Within RPBE//r²SCAN+rVV10, the etch step (*N)2Si(OH)2 + H2O(g) + H2O(g) → (*N)Si(OH)3 + *NH + H2O(g) (H2O breaking the Si-N back bond, with a second H2O as the proton's relay; once the site has reacted with 1 H2O; the site also has a dative bond to *NH2) on β-Si$_3$N$_4$(0001) surface with 6.0 OH groups and 6.0 NH groups per nm² (1.50 nm² cell) (remark: not checked against measurements; the surface is metastable, as it has a lower form) is found to have a pre-reaction coadsorption energy of the two molecules (negative values indicate binding) of -0.50 eV. The etch step (*O)SiF3 + HF(g) + H2O(g) → *OH + H2O(g) + SiF4(g) (HF breaking the last Si-O back bond, with H2O as the proton's relay; once the site has reacted with 2 HF) on amorphous SiO$_2$ surface with 1.4 free OH/nm² (at the Si that starts bonded to F at 1.56, F at 1.57, F at 1.58 and O at 1.59 Å, whose 1.59 Å bond breaks, 1.45 nm² cell) was studied in rev-vdW-DF2//r²SCAN+rVV10 (remark: not checked against measurements; one patch of a glass that a learned potential made; one site of one small amorphous model; the surface is metastable, as it has a lower form), where its pre-reaction coadsorption energy of the two molecules (negative values indicate binding) equals -1.23 eV, its ΔE$_{rxn}$ with reactants and products at infinite separation equals -0.03 eV, its final-state energy relative to the separated reactants (products still adsorbed) equals -1.09 eV and its ΔE$_{des}$ for removal of both gas-phase products equals 1.06 eV.